Formula, Space group, System, Functional, Result, experiment
Ta2AsP, Cm, -, r²SCAN, V/N 16.6 Å³ per atom, -
VTi, "P4/nmm, tetragonal", "(001) face, film thickness 12.9 Å", r2SCAN+D3(BJ), surface energy γ 2.00 J/m², -
B31 nickel monosilicide, -, "(001) face, film thickness 5.5 Å", vdW-DF2, vacuum work function 4.83 eV, NiSi (Pnma): work function 4.7 eV
PbZnYb, -, "film, in (10-10) orientation,, t ≈ 8 Å, outermost Zn atoms replaced with Cd", HSE06, theoretical energy band gap 0.00 eV, -